{"compound": "BeCdSSe", "space_group": "P3m1", "method": "GGA-PBEsol", "lowest optical phonon at the zone centre (negative if imaginary) [cm⁻¹]": 72.63}
{"compound": "Ti5Ge2Sb", "space_group": "I4/mcm", "system": "neutral antimony-on-germanium antisite defect, 32-atom supercell", "method": "HSE06 hybrid DFT", "density of states within about 0.4 eV of the Fermi level [states/eV per atom]": 0.637}
{"compound": "UGeTe", "space_group": "I4/mmm", "system": "(100) surface, 8.1 Å film", "method": "DFT-LDA", "density of states within about 0.2 eV of the Fermi level [states/eV per atom]": 2.852, "spin polarisation near the Fermi level [%]": 80.95, "largest spin moment on one atom [μB]": 2.051}
{"compound": "W3MoS4Se2Te2", "space_group": "P3m1", "system": "chlorine-on-sulfur substitution (site 4 of 4), 1-in-16 replacement", "method": "rVV10", "remark": "doubtful", "net spin moment of the cell [μB]": 0.236, "largest spin moment on one atom [μB]": 0.034}
{"compound": "Ba2CuGeSi2", "space_group": "Fmmm", "method": "HSE06 hybrid DFT", "density of states within about 0.4 eV of the Fermi level [states/eV per atom]": 0.210}
{"compound": "In5Ga3Te4Se4", "space_group": "P3m1", "system": "phosphorus-on-selenium substitution (site 2 of 4), 1-in-12 replacement", "method": "r²SCAN+D3(BJ)", "substitution energy [eV]": 1.44}
{"compound": "Rb8K4AsP3", "space_group": "Imm2", "method": "WC", "remark": "doubtful: the gap is so narrow that the bands may be crossed or inverted", "calculated band gap [eV]": 0.07}
{"compound": "ordered Si0.5Sn0.5", "space_group": "Pnnm", "system": "(001)-oriented surface, 10.6-Å-thick slab passivated with hydrogen", "method": "HSEsol", "calculated smallest direct gap [eV]": 1.713}
{"compound": "CaZnPH", "space_group": "P63mc", "system": "(11-20)-oriented surface, 7.9 Å thick film", "method": "GGA-PBEsol", "calculated band gap [eV]": 1.33}
{"compound": "Sr3TaAl2O9 (strontium tantalum aluminum oxide)", "space_group": "P-3m1", "system": "hafnium-on-strontium substitution (site 2 of 2), 1-in-9 replacement", "method": "TM", "density of states within about 0.4 eV of the Fermi level [states/eV per atom]": 0.289}
{"compound": "intermetallic Ti5NiGa4", "space_group": "P4/mmm", "method": "r2SCAN meta-GGA", "lattice constant a [Å]": 2.789, "lattice constant c [Å]": 19.24, "density [g/cm³]": 6.403, "mean distance to the nearest neighbour [Å]": 2.733, "shortest distance between two atoms [Å]": 2.604}
{"compound": "In3GaSb4", "space_group": "I-42m", "system": "neutral Ga vacancy, 40-atom cell, from the pure elements", "method": "DFT-LDA", "remark": "doubtful", "formation energy [eV]": 1.95}
{"compound": "AgCu2I4 (silver copper iodide)", "space_group": "P-42m", "system": "cadmium-on-copper substitution, 1-in-8 replacement", "method": "r²SCAN+D3(BJ)-ATM", "density of states within about 0.4 eV of the Fermi level [states/eV per atom]": 0.679}
{"compound": "intermetallic LaRhAl11", "space_group": "P-1", "system": "neutral rhodium interstitial, 26-atom supercell", "method": "HSE06 hybrid DFT", "density of states within about 0.4 eV of the Fermi level [states/eV per atom]": 0.299}
{"compound": "SnSi2N4", "space_group": "Cc", "system": "carbon-on-nitrogen substitution (site 2 of 4), 1-in-16 replacement", "method": "PBE0", "calculated widest gap near the Fermi level [eV]": 3.115, "calculated gap between filled and empty levels [eV]": 3.115, "net spin moment of the cell [μB]": 1, "largest spin moment on one atom [μB]": 0.398}
{"compound": "intermetallic Mn3Fe6CoNi5", "space_group": "Cm", "method": "GGA-PBEsol", "remark": "doubtful", "density [g/cm³]": 9.148, "mean distance to the nearest neighbour [Å]": 2.428, "lattice constant a [Å]": 4.223, "lattice constant b [Å]": 7.313, "lattice constant c [Å]": 10.12, "β of the conventional cell [°]": 98.03}
{"compound": "intermetallic BaMnAl3", "space_group": "Pm-3m", "system": "potassium-on-barium substitution, 1-in-8 replacement", "method": "HSE06 hybrid DFT", "density of states within about 0.4 eV of the Fermi level [states/eV per atom]": 0.308}
{"compound": "SrCaNH", "space_group": "Imma", "method": "HSE06 hybrid DFT", "formation energy [eV per atom]": -0.70}
{"compound": "BaPt2GeBi", "space_group": "P21/m", "system": "(100)-oriented surface, 14.3 Å thick film", "method": "HISS", "calculated band gap [eV]": 0.00}
{"compound": "intermetallic Fe5Pt3", "space_group": "Cmmm", "system": "copper-on-platinum substitution (next to 8 Fe and 4 Pt), 1-in-12 replacement", "method": "SevenNet-l3i5 (machine-learned potential)", "substitution energy [eV]": 0.68}
{"compound": "BaMo2WSe3 (barium molybdenum tungsten selenide)", "space_group": "P21/m", "method": "vdW-DF-cx", "remark": "doubtful: it includes the strain energy of another functional's geometry", "energy of mixing from BaMo3Se3 and BaW3Se3 in the P63/m structure [meV/atom]": -1.338}
{"compound": "ZrCuSi2", "space_group": "P4/nmm", "system": "neutral Zr vacancy, 32-atom cell", "method": "GGA-PBEsol", "density of states within about 0.4 eV of the Fermi level [states/eV per atom]": 0.395}
{"compound": "Zr5Sb3Se", "space_group": "P63/mcm", "system": "Bi substituting for Sb, 1 in 12", "method": "MS-PBEl", "density of states within about 0.4 eV of the Fermi level [states/eV per atom]": 0.577}
{"compound": "Ca4SnO5 (calcium tin oxide)", "space_group": "I4", "method": "GGA-PBEsol", "electron effective mass [electron masses]": 0.65}
{"compound": "La2NTe", "space_group": "Cccm", "system": "Br substituting for Te, 1 in 8", "method": "HSE06 hybrid DFT", "remark": "doubtful: it includes the strain energy of another functional's geometry", "substitution energy [eV]": 0.06}
{"compound": "Ti2Pd2InSb", "space_group": "Fdd2", "system": "neutral Ti vacancy, 24-atom cell, from the pure elements", "method": "r²SCAN+D3(BJ)-ATM", "remark": "doubtful: it includes the strain energy of another functional's geometry", "formation energy [eV]": 3.01}
{"compound": "BaZnP (barium zinc phosphide)", "system": "(010) film, roughly 12 angstroms thick, using the ordered phase's crystallographic axes, outermost zinc atoms replaced by mercury", "method": "GGA-PBEsol", "ionization energy [eV]": 3.45}
{"compound": "IrCo2Ni", "space_group": "P-6m2", "method": "GGA-PBEsol", "longitudinal speed of sound in a polycrystal [km/s]": 5.682, "transverse speed of sound in a polycrystal [km/s]": 3.098, "elastic Debye temperature [K]": 453.5}
{"compound": "intermetallic ScHf2Zn9", "space_group": "C2/m", "system": "(100)-oriented surface, 8.4 Å thick film", "method": "GGA-PBEsol", "surface energy [J/m²]": 1.61}
{"compound": "intermetallic Ta8V", "space_group": "I4/mmm", "system": "(100)-oriented surface, 9.7 Å thick film", "method": "HISS", "work function [eV]": 3.76}
{"compound": "AmI2", "space_group": "P21/c", "system": "(001) surface, 7.6 Å film", "method": "GGA-PBEsol", "ionization energy [eV]": 4.32}
{"compound": "ordered Ge0.75Si0.25", "space_group": "P3m1", "method": "HSE06 hybrid DFT", "calculated widest gap near the Fermi level [eV]": 0.697, "calculated gap between filled and empty levels [eV]": 0.697}